According to RPBE, a (1 0 -1)-oriented surface of monoclinic Bi5Ir2O12 [C2/m] (slab: large) has an adsorption energy of H2O by RPBE of -0.39 eV, an adsorption energy of NH3 by RPBE of -0.28 eV and an adsorption energy of H2O less that of NH3 by RPBE of -0.115 eV.